Simulation summary

Cu_Ga + H near the interface of amorphous Al2O3 on amorphous InGaZnO4, within non-crystalline InGaZnO4, 1.9 Å from interface no. 1
functional: HSE06
remark: one site in one model; its depth differs with its charge; this method missed its lab check
isotropic HFCC (63Cu) of the atom with the largest spin population, charge state +2: -310.7 MHz